Calculated properties

* CsPd2Si2 in I4/mmm: r2SCAN meta-GGA total solar absorptance of a smooth, flat surface 48 %, localised surface plasmon Q factor (−ε_1/ε_2) for 800 nm light 0.00, 800 nm reflectivity 46 %, T_vis (daylight, 10 nm thick film) 35 %, reflectance difference between polarizations at 800 nm 11 points, principal plasma energy ratio ħω_p,mid/ħω_p,max 1
* Y6Se5 in C2/m: r2SCAN meta-GGA total solar absorptance of a smooth, flat surface 39 %, localised surface plasmon Q factor (−ε_1/ε_2) for 633 nm light 1.05, 633 nm reflectivity 66 %, T_vis (daylight, 10 nm thick film) 55 %, reflectance difference between polarizations at 633 nm 2 points, ⟨ε_2^inter⟩ (λ = 800–2500 nm) 37.1
* Li2AuSn2 in I41/amd: r2SCAN meta-GGA total solar absorptance of a smooth, flat surface 45 %, localised surface plasmon Q factor (−ε_1/ε_2) for 633 nm light 0.00, 633 nm reflectivity 35 %, T_vis (daylight, 10 nm thick film) 45 %, reflectance difference between polarizations at 633 nm 12 points, principal plasma energy ratio ħω_p,mid/ħω_p,max 1
* BaPbBiSb in Pmmm: r2SCAN+rVV10 total solar absorptance of a smooth, flat surface 26 %, localised surface plasmon Q factor (−ε_1/ε_2) for 633 nm light 0.93, 633 nm reflectivity 73 %, T_vis (daylight, 10 nm thick film) 26 %, reflectance difference between polarizations at 633 nm 5 points
* ScGaAl2 in P4/mmm: r2SCAN meta-GGA total solar absorptance of a smooth, flat surface 39 %, localised surface plasmon Q factor (−ε_1/ε_2) for 250 nm light 0.51, 250 nm reflectivity 60 %, T_vis (daylight, 10 nm thick film) 10 %
* BaPt in P63/mmc: r2SCAN meta-GGA total solar absorptance of a smooth, flat surface 59 %, localised surface plasmon Q factor (−ε_1/ε_2) for 633 nm light 0.00, 633 nm reflectivity 32 %, T_vis (daylight, 10 nm thick film) 54 %
* MgCu4In in F-43m: r2SCAN meta-GGA total solar absorptance of a smooth, flat surface 30 %, localised surface plasmon Q factor (−ε_1/ε_2) for 633 nm light 0.05, 633 nm reflectivity 61 %, T_vis (daylight, 10 nm thick film) 18 %, reflectance difference between polarizations at 633 nm 0 points, principal plasma energy ratio ħω_p,mid/ħω_p,max 1
* CsCl-type SrCd: r2SCAN meta-GGA total solar absorptance of a smooth, flat surface 33 %, localised surface plasmon Q factor (−ε_1/ε_2) for 633 nm light 0.50, 633 nm reflectivity 58 %, T_vis (daylight, 10 nm thick film) 40 %, reflectance difference between polarizations at 633 nm 0 points
* Ba2C6As in R-3m: r2SCAN+rVV10 total solar absorptance of a smooth, flat surface 64 %, localised surface plasmon Q factor (−ε_1/ε_2) for 1550 nm light 1.66, 1550 nm reflectivity 69 %, reflectance difference between polarizations at 1550 nm 56 points
* ScMgPt2 in Fm-3m: r2SCAN meta-GGA total solar absorptance of a smooth, flat surface 25 %, localised surface plasmon Q factor (−ε_1/ε_2) for 633 nm light 2.26, 633 nm reflectivity 80 %, T_vis (daylight, 10 nm thick film) 57 %, reflectance difference between polarizations at 633 nm 0 points, principal plasma energy ratio ħω_p,mid/ħω_p,max 1
* MgIr2 in P63/mmc: r2SCAN meta-GGA total solar absorptance of a smooth, flat surface 37 %, localised surface plasmon Q factor (−ε_1/ε_2) for 633 nm light 0.01, 633 nm reflectivity 60 %, T_vis (daylight, 10 nm thick film) 13 %, reflectance difference between polarizations at 633 nm 13 points, principal plasma energy ratio ħω_p,mid/ħω_p,max 1
* Sr4Cu4Cd in P-3m1: r2SCAN meta-GGA total solar absorptance of a smooth, flat surface 33 %, localised surface plasmon Q factor (−ε_1/ε_2) for 555 nm light 1.16, 555 nm reflectivity 60 %, T_vis (daylight, 10 nm thick film) 56 %, reflectance difference between polarizations at 555 nm 27 points, principal plasma energy ratio ħω_p,mid/ħω_p,max 1
* ScZr2S4 in P2/m: r2SCAN meta-GGA total solar absorptance of a smooth, flat surface 48 %, localised surface plasmon Q factor (−ε_1/ε_2) for 633 nm light 0.76, 633 nm reflectivity 53 %, T_vis (daylight, 10 nm thick film) 73 %, reflectance difference between polarizations at 633 nm 16 points, ⟨ε_2^inter⟩ (λ = 800–2500 nm) 10.5
* ThP in Fm-3m: r2SCAN meta-GGA total solar absorptance of a smooth, flat surface 49 %, localised surface plasmon Q factor (−ε_1/ε_2) for 633 nm light 0.00, 633 nm reflectivity 15 %, T_vis (daylight, 10 nm thick film) 69 %, reflectance difference between polarizations at 633 nm 0 points, principal plasma energy ratio ħω_p,mid/ħω_p,max 1
* 1T-tantalum(IV) sulfide: r2SCAN+rVV10 total solar absorptance of a smooth, flat surface 55 %, localised surface plasmon Q factor (−ε_1/ε_2) for 633 nm light 0.12, 633 nm reflectivity 45 %
* Li3MgPd2Ge2 in P3m1: r2SCAN meta-GGA total solar absorptance of a smooth, flat surface 36 %, localised surface plasmon Q factor (−ε_1/ε_2) for 633 nm light 0.82, 633 nm reflectivity 65 %, T_vis (daylight, 10 nm thick film) 50 %, reflectance difference between polarizations at 633 nm 40 points, principal plasma energy ratio ħω_p,mid/ħω_p,max 1
* Pd5CdSe in P4/mmm: r2SCAN meta-GGA total solar absorptance of a smooth, flat surface 36 %, localised surface plasmon Q factor (−ε_1/ε_2) for 633 nm light 0.39, 633 nm reflectivity 62 %, T_vis (daylight, 10 nm thick film) 24 %, reflectance difference between polarizations at 633 nm 0 points, ⟨ε_2^inter⟩ (λ = 800–2500 nm) 49.2
* Ca3Mg2Au2Te2 in R-3m: r2SCAN+rVV10 total solar absorptance of a smooth, flat surface 50 %
* PtTeI in Pmmn: r2SCAN+rVV10 total solar absorptance of a smooth, flat surface 50 %, localised surface plasmon Q factor (−ε_1/ε_2) for 633 nm light 0.00, 633 nm reflectivity 54 %
* Li2RhIn in F-43m: r2SCAN meta-GGA total solar absorptance of a smooth, flat surface 29 %, localised surface plasmon Q factor (−ε_1/ε_2) for 633 nm light 0.91, 633 nm reflectivity 68 %, T_vis (daylight, 10 nm thick film) 36 %, reflectance difference between polarizations at 633 nm 0 points, principal plasma energy ratio ħω_p,mid/ħω_p,max 1
* Li2PtBi in F-43m: r2SCAN meta-GGA total solar absorptance of a smooth, flat surface 46 %, localised surface plasmon Q factor (−ε_1/ε_2) for 633 nm light 0.22, 633 nm reflectivity 36 %, T_vis (daylight, 10 nm thick film) 57 %, reflectance difference between polarizations at 633 nm 0 points, ⟨ε_2^inter⟩ (λ = 800–2500 nm) 8.2
* Ba2Zn3I in R-3m: r2SCAN+rVV10 total solar absorptance of a smooth, flat surface 49 %, localised surface plasmon Q factor (−ε_1/ε_2) for 633 nm light 0.04, 633 nm reflectivity 52 %
* CaCu4Al in Cmmm: r2SCAN meta-GGA total solar absorptance of a smooth, flat surface 23 %, localised surface plasmon Q factor (−ε_1/ε_2) for 633 nm light 1.92, 633 nm reflectivity 80 %, T_vis (daylight, 10 nm thick film) 46 %, reflectance difference between polarizations at 633 nm 6 points, ⟨ε_2^inter⟩ (λ = 800–2500 nm) 24.2
* Hf4N5 in C2/m: r2SCAN meta-GGA total solar absorptance of a smooth, flat surface 65 %, localised surface plasmon Q factor (−ε_1/ε_2) for 633 nm light 0.00, 633 nm reflectivity 35 %, T_vis (daylight, 10 nm thick film) 87 %